DFT-r2SCAN predicts that an In atom (with a share of the trapped electrons; neighbours O at 2.11, 2.15, 2.29 and 2.42 Å; nearest metal Zn at 2.61 Å; 2.18 Å from the defect) at an O vacancy holding one H (charge -1; as H on metal; the missing O was bonded to 1 In, 1 Ga and 1 Zn; nearest metals Zn at 1.5 Å, Ga at 1.9 Å, In at 2.2 Å, Zn at 2.7 Å and In at 3.1 Å) in amorphous InGaZnO4 of low density (5.24 g/cm³) (remark: a learned potential made the glass; metals trap two of the electrons, and in HSE06 such forms are almost never as stable as charge +1) has a sphere-projected s population difference for the same atom (defective minus defect-free) of 0.19. DFT-r2SCAN predicts that a Ga atom (with a share of the trapped electrons; neighbours O at 1.88, 1.92 and 2.06 Å; nearest metal Ga at 2.61 Å; 1.63 Å from the defect) at an O vacancy (charge 0; the missing O was bonded to 3 Ga; nearest metals Ga at 1.6 Å, Ga at 1.8 Å, Ga at 2.4 Å, Zn at 2.7 Å and Ga at 3.5 Å) in amorphous oxide with a metal composition of In:Ga:Zn = 1:2:1 (remark: a learned potential made the glass) has a sphere-projected s population difference for the same atom (defective minus defect-free) of 0.19. DFT-r2SCAN predicts that an In atom (with a share of the trapped electrons; neighbours O at 2.20, 2.21, 2.31, 2.34 and 2.39 Å; nearest metal Zn at 2.95 Å; 2.98 Å from the defect) at interstitial H (charge -1; as a hydroxyl; nearest metals Zn at 2.4 Å, Zn at 2.4 Å, Zn at 2.5 Å, Ga at 2.8 Å and In at 3.0 Å) in amorphous oxide with a metal composition of In:Ga:Zn = 1:1:2 (remark: a learned potential made the glass; it may ionize in a larger cell; metals trap two of the electrons, and in HSE06 such forms are almost never as stable as charge +1) has a sphere-projected s population difference for the same atom (defective minus defect-free) of 0.09. DFT-r2SCAN predicts that an In atom (with a share of the trapped electrons; neighbours O at 2.23, 2.31, 2.33, 2.33 and 2.41 Å; nearest metal In at 2.94 Å; 1.62 Å from the defect) at an O vacancy (charge 0; the missing O was bonded to 2 In and 1 Ga; nearest metals In at 1.6 Å, In at 1.8 Å, Ga at 2.8 Å, In at 3.2 Å and In at 3.9 Å) in amorphous In-Ga-Zn oxide (In:Ga:Zn = 4:1:1) (remark: a learned potential made the glass; includes a lasting rearrangement of the glass) has a sphere-projected s population difference for the same atom (defective minus defect-free) of 0.14. DFT-r2SCAN gives an In atom (with a share of the trapped electrons; neighbours O at 2.16, 2.19, 2.48 and 2.56 Å; nearest metal Ga at 2.61 Å; 1.82 Å from the defect) at an O vacancy holding one H (charge -1; as H on metal; the missing O was bonded to 3 Ga; nearest metals Ga at 1.6 Å, In at 1.8 Å, Ga at 2.1 Å, Ga at 3.1 Å and Ga at 3.4 Å) in amorphous In-Ga-O with In:Ga = 1:5 (remark: a learned potential made the glass; metals trap two of the electrons, and in HSE06 such forms are almost never as stable as charge +1) a sphere-projected s population difference for the same atom (defective minus defect-free) of 0.25. DFT-r2SCAN gives an In atom (with a share of the trapped electrons; neighbours O at 2.11, 2.18 and 2.29 Å; nearest metal Zn at 2.67 Å; 4.36 Å from the defect) at interstitial H (charge -1; as a hydroxyl; nearest metals Ga at 2.3 Å, In at 2.7 Å, In at 2.7 Å, Zn at 3.1 Å and In at 3.2 Å) in amorphous oxide with a metal composition of In:Ga:Zn = 3:1:2 (remark: a learned potential made the glass; metals trap two of the electrons, and in HSE06 such forms are almost never as stable as charge +1; includes a lasting rearrangement of the glass) a sphere-projected s population difference for the same atom (defective minus defect-free) of 0.22. DFT-r2SCAN predicts that an In atom (with a share of the trapped electrons; neighbours O at 2.19, 2.21, 2.32, 2.36 and 2.38 Å; nearest metal In at 2.89 Å; 3.18 Å from the defect) at interstitial H (charge -1; as a hydroxyl; nearest metals In at 2.7 Å, In at 2.7 Å, In at 2.8 Å, In at 3.0 Å and In at 3.1 Å) in amorphous In2O3 (remark: a learned potential made the glass; it may ionize in a larger cell; metals trap two of the electrons, and in HSE06 such forms are almost never as stable as charge +1) has a sphere-projected s population difference for the same atom (defective minus defect-free) of 0.11. DFT-r2SCAN gives a Zn atom (with a share of the trapped electrons; neighbours O at 1.90, 1.95 and 2.03 Å; nearest metal Zn at 2.58 Å; 2.61 Å from the defect) at an O vacancy holding one H (charge -1; as H on metal; the missing O was bonded to 2 Ga and 2 Zn; nearest metals Ga at 1.8 Å, Ga at 2.2 Å, Zn at 2.4 Å, Zn at 2.6 Å and Zn at 2.9 Å) in amorphous oxide with a metal composition of In:Ga:Zn = 1:3:6 (remark: a learned potential made the glass; metals trap two of the electrons, and in HSE06 such forms are almost never as stable as charge +1) a sphere-projected s population difference for the same atom (defective minus defect-free) of 0.06. DFT-r2SCAN predicts that an In atom (with a share of the trapped electrons; neighbours O at 2.10, 2.22, 2.30 and 2.49 Å; nearest metal Ga at 2.65 Å; 3.44 Å from the defect) at interstitial H (charge -1; as a hydroxyl; nearest metals Ga at 2.4 Å, Zn at 2.5 Å, Zn at 2.5 Å, Zn at 2.7 Å and Ga at 2.7 Å) in amorphous oxide with a metal composition of In:Ga:Zn = 1:3:2 (remark: a learned potential made the glass; metals trap two of the electrons, and in HSE06 such forms are almost never as stable as charge +1; includes a lasting rearrangement of the glass) has a sphere-projected s population difference for the same atom (defective minus defect-free) of 0.15. DFT-r2SCAN predicts that a Ga atom (with a share of the trapped electrons; neighbours O at 1.85, 1.91 and 1.95 Å; nearest metal In at 2.75 Å; 1.55 Å from the defect) at an O vacancy (charge 0; the missing O was bonded to 2 In, 1 Ga and 1 Zn; nearest metals Ga at 1.6 Å, In at 1.7 Å, Zn at 2.1 Å, In at 2.5 Å and In at 3.5 Å) in amorphous In-Ga-Zn oxide (In:Ga:Zn = 2:3:1) (remark: a learned potential made the glass) has a sphere-projected s population difference for the same atom (defective minus defect-free) of 0.09. DFT-r2SCAN predicts that an In atom (with a share of the trapped electrons; neighbours O at 2.04, 2.10 and 2.13 Å; nearest metal Ga at 2.50 Å; 3.95 Å from the defect) at interstitial H (charge -1; as a hydroxyl; nearest metals Ga at 2.5 Å, Ga at 2.5 Å, In at 2.5 Å, In at 2.6 Å and In at 2.7 Å) in amorphous In-Ga-O with In:Ga = 3:1 (remark: a learned potential made the glass; metals trap two of the electrons, and in HSE06 such forms are almost never as stable as charge +1) has a sphere-projected s population difference for the same atom (defective minus defect-free) of 0.13. DFT-r2SCAN gives a Zn atom (with a share of the trapped electrons; neighbours O at 1.89, 2.02 and 2.06 Å; nearest metal Ga at 2.35 Å; 2.35 Å from the defect) at interstitial H (charge -1; as a hydroxyl; nearest metals Zn at 2.3 Å, In at 2.6 Å, Ga at 2.7 Å, In at 2.8 Å and Ga at 2.8 Å) in amorphous In-Ga-Zn oxide (In:Ga:Zn = 1:1:4) (remark: a learned potential made the glass; it may ionize in a larger cell; metals trap two of the electrons, and in HSE06 such forms are almost never as stable as charge +1) a sphere-projected s population difference for the same atom (defective minus defect-free) of 0.10. DFT-r2SCAN gives a Ga atom (with a share of the trapped electrons; neighbours O at 1.83, 1.90 and 1.95 Å; nearest metal Ga at 2.38 Å; 2.29 Å from the defect) at an O vacancy holding one H (charge -1; as H on metal; the missing O was bonded to 3 Ga; nearest metals Ga at 1.8 Å, Ga at 1.9 Å, Ga at 2.3 Å, Zn at 3.1 Å and Zn at 3.2 Å) in amorphous Ga-Zn-O with Ga:Zn = 1:1 (remark: a learned potential made the glass; metals trap two of the electrons, and in HSE06 such forms are almost never as stable as charge +1) a sphere-projected s population difference for the same atom (defective minus defect-free) of 0.08. DFT-r2SCAN predicts that an In atom (with a share of the trapped electrons; neighbours O at 2.20, 2.21, 2.24 and 2.25 Å; nearest metal In at 2.85 Å; 3.6 Å from the defect) at interstitial H (charge -1; as a hydroxyl; nearest metals Ga at 2.4 Å, In at 2.6 Å, In at 2.6 Å, In at 2.6 Å and In at 2.9 Å) in amorphous oxide with a metal composition of In:Ga:Zn = 2:2:1 (remark: a learned potential made the glass; it may ionize in a larger cell; metals trap two of the electrons, and in HSE06 such forms are almost never as stable as charge +1) has a sphere-projected s population difference for the same atom (defective minus defect-free) of 0.11. DFT-r2SCAN gives a Zn atom (with a share of the trapped electrons; neighbours O at 1.89, 2.01 and 2.03 Å; nearest metal In at 2.64 Å; 3.81 Å from the defect) at interstitial H (charge -1; as a hydroxyl; nearest metals Ga at 2.4 Å, Ga at 2.5 Å, In at 2.6 Å, Zn at 3.0 Å and In at 3.1 Å) in amorphous In-Ga-Zn oxide (In:Ga:Zn = 5:1:3) (remark: a learned potential made the glass; it may ionize in a larger cell; metals trap two of the electrons, and in HSE06 such forms are almost never as stable as charge +1; includes a lasting rearrangement of the glass) a sphere-projected s population difference for the same atom (defective minus defect-free) of 0.05. DFT-r2SCAN predicts that a Zn atom (with a share of the trapped electrons; neighbours O at 1.95, 1.98 and 2.13 Å; nearest metal In at 2.72 Å; 1.77 Å from the defect) at an O vacancy (charge 0; the missing O was bonded to 3 In and 1 Zn; nearest metals Zn at 1.8 Å, In at 2.1 Å, In at 2.6 Å, In at 2.7 Å and Ga at 3.1 Å) in amorphous oxide with a metal composition of In:Ga:Zn = 4:2:3 (remark: a learned potential made the glass) has a sphere-projected s population difference for the same atom (defective minus defect-free) of 0.05. DFT-r2SCAN predicts that an In atom (with a share of the trapped electrons; neighbours O at 2.09, 2.13, 2.24, 2.30 and 2.48 Å; nearest metal In at 2.82 Å; 5.06 Å from the defect) at interstitial H (charge -1; as a hydroxyl; nearest metals In at 2.4 Å, In at 2.6 Å, In at 2.6 Å, In at 2.9 Å and In at 3.0 Å) in amorphous In-Zn oxide (In:Zn = 5:1) (remark: a learned potential made the glass; it may ionize in a larger cell; metals trap two of the electrons, and in HSE06 such forms are almost never as stable as charge +1; includes a lasting rearrangement of the glass) has a sphere-projected s population difference for the same atom (defective minus defect-free) of 0.06. DFT-r2SCAN predicts that a Ga atom (with a share of the trapped electrons; neighbours O at 1.82, 1.90 and 1.95 Å; nearest metal In at 2.71 Å; 1.67 Å from the defect) at an O vacancy (charge 0; the missing O was bonded to 1 In and 2 Ga; nearest metals In at 1.5 Å, Ga at 1.7 Å, Ga at 2.8 Å, Zn at 3.2 Å and Zn at 3.3 Å) in amorphous In-Ga-Zn oxide (In:Ga:Zn = 2:1:1) (remark: a learned potential made the glass) has a sphere-projected s population difference for the same atom (defective minus defect-free) of 0.07. DFT-r2SCAN gives a Zn atom (with a share of the trapped electrons; neighbours O at 1.95, 2.08 and 2.09 Å; nearest metal Zn at 2.49 Å; 1.3 Å from the defect) at an O vacancy (charge 0; the missing O was bonded to 1 Ga and 3 Zn; nearest metals Zn at 1.3 Å, Zn at 1.6 Å, Zn at 1.8 Å, Ga at 2.3 Å and Zn at 3.3 Å) in amorphous Ga-Zn-O with Ga:Zn = 1:5 (remark: a learned potential made the glass) a sphere-projected s population difference for the same atom (defective minus defect-free) of 0.06.